Computed values

amorphous MoO3 (a proxy for native Mo oxide) versus amorphous SiO2 at OH coverages of 4.1 and 4.1 nm⁻² respectively, initial uptake of tricarbonyl(trimethylenemethane)ruthenium after the inhibitor trimethoxy(propyl)silane (100 Pa; a full layer wherever it stays), P_prec = 10 Pa by transition-state theory on rev-vdW-DF2//r²SCAN+rVV10 (no better than guessing on published processes) (remark: this method missed its lab check on sticking probabilities; first steps on ideal surfaces, not a film's selectivity; one patch of a glass that a learned potential made; the limits are for a further step that takes 1 s or no time; the reference surface relaxed to a lower form; the slab has a lower form; this approach missed its lab check on selectivity; uptake on oxidised Mo is rough) → lower limit of log10 of the uptake rate on oxidised Mo over that on SiO2 at 250 °C -0.1, lower limit of log10 of the uptake rate on oxidised Mo over that on SiO2 at 350 °C -2.0, log10 of the oxidized-Mo/SiO2 uptake rate ratio, upper limit, at 250 °C 4.0, log10 of the oxidized-Mo/SiO2 uptake rate ratio, upper limit, at 350 °C 5.6